TaAl2AsO8 in Cmmm | N12 | calculated smallest direct gap: 1.289 eV
Zn2CaRbKSe4 in Cm | PBEsol | calculated smallest direct gap: 1.783 eV